Simulation summary

Task: estimate the r2SCAN result for a S-on-O substitution in hausmannite (Mn3O4) (1 in every 16 substituted) (remark: not the ground state).
Answer: M_tot per cell 52 μ_B and maximum spin magnetic moment on a single atom 4.025 μ_B

Q: What does rev-vdW-DF2 give for a neutral V vacancy in NbVO5 (Cc) (28-atom cell)?
A: The M_tot per cell is 4.999 μ_B and the maximum spin magnetic moment on a single atom is 1.172 μ_B.

Task: estimate the r2SCAN result for a P-on-O substitution in eitelite C2MgNa2O6 (1 in every 24 substituted).
Answer: M_tot per cell 1 μ_B and maximum spin magnetic moment on a single atom 0.189 μ_B

Task: estimate the r2SCAN result for a neutral As vacancy in AlAsIn2P2 (Imm2) (30-atom simulation cell) (remark: doubtful).
Answer: M_tot per cell 0.332 μ_B and maximum spin magnetic moment on a single atom 0.053 μ_B

Q: What does r2SCAN give for an In-on-Si substitution (site 8 of 12) in ordered Ge0.25Si0.75 (P3m1) (1 in every 48 substituted) (remark: doubtful: the moment doesn't fit the electron count, so bands are partly filled on this k-mesh)?
A: The M_tot per cell is 0.556 μ_B and the maximum spin magnetic moment on a single atom is 0.044 μ_B.

Q: What does PBE give for a B-on-Si substitution (site 3 of 5) in C6PbSi5 (P3m1) (1 in every 15 substituted) (remark: doubtful)?
A: The M_tot per cell is 0.193 μ_B and the maximum spin magnetic moment on a single atom is 0.026 μ_B.

Q: What does r2SCAN give for a Sn-on-Al substitution in AlCr2O6V (R3) (1 in every 4 substituted) (remark: not the ground state)?
A: The M_tot per cell is 33 μ_B and the maximum spin magnetic moment on a single atom is 2.478 μ_B.

Q: What does r2SCAN give for a neutral Zn vacancy in Mg2O3Zn (P-3m1) (24-atom simulation cell)?
A: The M_tot per cell is 2 μ_B and the maximum spin magnetic moment on a single atom is 0.233 μ_B.

Q: What does PBE+D3 give for a S-on-N substitution (site 1 of 8) in Ge2N8SiSn3 (Pm) (S doping level: 6.25%) (remark: doubtful: the cell isn't fully relaxed)?
A: The M_tot per cell is 0.001 μ_B and the maximum spin magnetic moment on a single atom is 0.000 μ_B.

Q: What does LDA give for a Fe-on-Mg substitution in MgO (P4_2/mnm) (1 in every 16 substituted)?
A: The M_tot per cell is 4.074 μ_B and the maximum spin magnetic moment on a single atom is 3.440 μ_B.

Task: estimate the PBEsol result for a Ga-on-Ti substitution (site 2 of 2) in CuFeO6Ti2 (R3) (1 in every 8 substituted).
Answer: M_tot per cell 21 μ_B and maximum spin magnetic moment on a single atom 3.618 μ_B

Task: estimate the PW91 result for a N-on-O substitution (next to 2 Sn and 1 Zn) in O3SnZn (C2/m) (N doping level: 16.7%).
Answer: M_tot per cell 1 μ_B and maximum spin magnetic moment on a single atom 0.282 μ_B